Calculated properties

At the r2SCAN+SOC level, C18H20N8O2Pd in P-1 shows a magnitude of the valence-band spin splitting of 0.00 meV, a valence-band spin-splitting strength αv of 0.00 eV Å, a spin splitting of the conduction band of 0.00 meV and a linear spin-splitting coefficient of the conduction band of 0.00 eV Å.

At the r2SCAN+SOC level, ZnTeI in C2/m shows a magnitude of the valence-band spin splitting of 0.00 meV, a valence-band spin-splitting strength αv of 0.00 eV Å, a spin splitting of the conduction band of 0.00 meV and a linear spin-splitting coefficient of the conduction band of 0.00 eV Å.

According to r2SCAN+SOC, rhombohedral RaB2H6 in R3m, No. 160 has a magnitude of the valence-band spin splitting of 0.00 meV and a spin splitting of the conduction band of 130 meV.

According to r2SCAN+SOC, cubic BaSrAuAs in F-43m, No. 216 has a magnitude of the valence-band spin splitting of 0.00 meV, a valence-band spin-splitting strength αv of 0.16 eV Å and a spin splitting of the conduction band of 1 meV.

At the r2SCAN+SOC level, Li2AgNpO6 in C2/m (remark: Its Ag is formally divalent, but has no moment here. Opposed spins weren't tried, and may lie lower and have a far wider gap, so this state and its values may be false) shows a magnitude of the valence-band spin splitting of 0.00 meV, a valence-band spin-splitting strength αv of 0.00 eV Å, a spin splitting of the conduction band of 0.00 meV and a linear spin-splitting coefficient of the conduction band of 0.00 eV Å.

According to r2SCAN+SOC, rhombohedral Li2PdTeO6 in R3, No. 146 has a magnitude of the valence-band spin splitting of 40 meV and a spin splitting of the conduction band of 17 meV.

At the r2SCAN+SOC level, Na2Cd(SO4)2·2H2O in P21/c shows a magnitude of the valence-band spin splitting of 0.00 meV, a valence-band spin-splitting strength αv of 0.00 eV Å, a spin splitting of the conduction band of 0.00 meV and a linear spin-splitting coefficient of the conduction band of 0.00 eV Å.

According to r2SCAN+SOC, PON in Cc has a magnitude of the valence-band spin splitting of 0.00 meV and a spin splitting of the conduction band of 0.00 meV.

At the r2SCAN+SOC level, monoclinic Ge(SO4)2·2H2O in P21/c, No. 14 shows a magnitude of the valence-band spin splitting of 0.00 meV, a valence-band spin-splitting strength αv of 0.00 eV Å, a spin splitting of the conduction band of 0.00 meV and a linear spin-splitting coefficient of the conduction band of 0.00 eV Å.

According to r2SCAN+SOC, rhombohedral K2LiAl3F12 in R-3m, No. 166 has a magnitude of the valence-band spin splitting of 0.00 meV, a valence-band spin-splitting strength αv of 0.00 eV Å, a spin splitting of the conduction band of 0.00 meV and a linear spin-splitting coefficient of the conduction band of 0.00 eV Å.

According to r2SCAN+SOC, tetragonal Rb2ThI2Cl4 in I4/mmm, No. 139 has a magnitude of the valence-band spin splitting of 0.00 meV, a valence-band spin-splitting strength αv of 0.00 eV Å, a spin splitting of the conduction band of 0.00 meV and a linear spin-splitting coefficient of the conduction band of 0.00 eV Å.

According to r2SCAN+SOC, Cs2NiP2 in Cmcm has a magnitude of the valence-band spin splitting of 0.00 meV, a valence-band spin-splitting strength αv of 0.00 eV Å, a spin splitting of the conduction band of 0.00 meV and a linear spin-splitting coefficient of the conduction band of 0.00 eV Å.

According to r2SCAN+SOC, monoclinic PdPtS4 in C2/m, No. 12 has a magnitude of the valence-band spin splitting of 0.00 meV, a valence-band spin-splitting strength αv of 0.00 eV Å, a spin splitting of the conduction band of 0.00 meV and a linear spin-splitting coefficient of the conduction band of 0.00 eV Å.

According to r2SCAN+SOC, monoclinic Tl2ZrI2Br4 in C2/m, No. 12 has a magnitude of the valence-band spin splitting of 0.00 meV, a valence-band spin-splitting strength αv of 0.00 eV Å, a spin splitting of the conduction band of 0.00 meV and a linear spin-splitting coefficient of the conduction band of 0.00 eV Å.

At the r2SCAN+SOC level, tetragonal CeYAsO2 in I4mm, No. 107 shows a magnitude of the valence-band spin splitting of 39 meV, a valence-band spin-splitting strength αv of 0.62 eV Å and a spin splitting of the conduction band of 82 meV.

At the r2SCAN+SOC level, monoclinic K3VMo3O13·2H2O in C2/m, No. 12 shows a magnitude of the valence-band spin splitting of 0.00 meV, a valence-band spin-splitting strength αv of 0.00 eV Å, a spin splitting of the conduction band of 0.00 meV and a linear spin-splitting coefficient of the conduction band of 0.00 eV Å.

At the r2SCAN+SOC level, Sr5Al2Si2N8 in Pbcn shows a magnitude of the valence-band spin splitting of 0.00 meV, a valence-band spin-splitting strength αv of 0.00 eV Å, a spin splitting of the conduction band of 0.00 meV and a linear spin-splitting coefficient of the conduction band of 0.00 eV Å.

At the r2SCAN+SOC level, cubic BaSrAuBi in F-43m, No. 216 shows a magnitude of the valence-band spin splitting of 64 meV, a valence-band spin-splitting strength αv of 1.5 eV Å and a spin splitting of the conduction band of 1 meV.

According to r2SCAN+SOC, Rb2SbClF6 in C2/m has a magnitude of the valence-band spin splitting of 0.00 meV, a valence-band spin-splitting strength αv of 0.00 eV Å, a spin splitting of the conduction band of 0.00 meV and a linear spin-splitting coefficient of the conduction band of 0.00 eV Å.

At the r2SCAN+SOC level, orthorhombic SrO2 in Pnma, No. 62 shows a magnitude of the valence-band spin splitting of 0.00 meV, a valence-band spin-splitting strength αv of 0.00 eV Å, a spin splitting of the conduction band of 0.00 meV and a linear spin-splitting coefficient of the conduction band of 0.00 eV Å.

According to r2SCAN+SOC, monoclinic SrCO3 in C2/m, No. 12 has a magnitude of the valence-band spin splitting of 0.00 meV, a valence-band spin-splitting strength αv of 0.00 eV Å, a spin splitting of the conduction band of 0.00 meV and a linear spin-splitting coefficient of the conduction band of 0.00 eV Å.

According to r2SCAN+SOC, orthorhombic Rb2P3 in Fmmm, No. 69 has a magnitude of the valence-band spin splitting of 0.00 meV, a valence-band spin-splitting strength αv of 0.00 eV Å, a spin splitting of the conduction band of 0.00 meV and a linear spin-splitting coefficient of the conduction band of 0.00 eV Å.

At the r2SCAN+SOC level, rhombohedral Pb4SnF10 in R-3m, No. 166 shows a magnitude of the valence-band spin splitting of 0.00 meV, a valence-band spin-splitting strength αv of 0.00 eV Å, a spin splitting of the conduction band of 0.00 meV and a linear spin-splitting coefficient of the conduction band of 0.00 eV Å.

According to r2SCAN+SOC, monoclinic BaTaH7 in P21, No. 4 has a magnitude of the valence-band spin splitting of 44 meV, a spin splitting of the conduction band of 6 meV and a linear spin-splitting coefficient of the conduction band of 0.12 eV Å.

According to r2SCAN+SOC, tetragonal CsRbK2OCl2 in I4mm, No. 107 has a magnitude of the valence-band spin splitting of 0.00 meV and a spin splitting of the conduction band of 0.00 meV.

According to r2SCAN+SOC, monoclinic AgBiSnTe3 in P21/m, No. 11 has a magnitude of the valence-band spin splitting of 0.00 meV, a valence-band spin-splitting strength αv of 0.00 eV Å, a spin splitting of the conduction band of 0.00 meV and a linear spin-splitting coefficient of the conduction band of 0.00 eV Å.

According to r2SCAN+SOC, Cs3AgSe in P21/m has a magnitude of the valence-band spin splitting of 0.00 meV, a valence-band spin-splitting strength αv of 0.00 eV Å, a spin splitting of the conduction band of 0.00 meV and a linear spin-splitting coefficient of the conduction band of 0.00 eV Å.

According to r2SCAN+SOC, rhombohedral Rb4MgCl6 in R-3c, No. 167 has a magnitude of the valence-band spin splitting of 0.00 meV, a valence-band spin-splitting strength αv of 0.00 eV Å, a spin splitting of the conduction band of 0.00 meV and a linear spin-splitting coefficient of the conduction band of 0.00 eV Å.

At the r2SCAN+SOC level, monoclinic C14H16O2 in P21, No. 4 shows a magnitude of the valence-band spin splitting of 0.00 meV and a spin splitting of the conduction band of 0.00 meV.

At the r2SCAN+SOC level, triclinic C12H12Cl2N2O3 in P-1, No. 2 shows a magnitude of the valence-band spin splitting of 0.00 meV, a valence-band spin-splitting strength αv of 0.00 eV Å, a spin splitting of the conduction band of 0.00 meV and a linear spin-splitting coefficient of the conduction band of 0.00 eV Å.

At the r2SCAN+SOC level, trigonal W2MoTe2Se4 in P3m1, No. 156 shows a magnitude of the valence-band spin splitting of 190 meV and a spin splitting of the conduction band of 0.00 meV.

According to r2SCAN+SOC, Be2(AsO4)(OH)·2H2O in P21/c has a magnitude of the valence-band spin splitting of 0.00 meV, a valence-band spin-splitting strength αv of 0.00 eV Å, a spin splitting of the conduction band of 0.00 meV and a linear spin-splitting coefficient of the conduction band of 0.00 eV Å.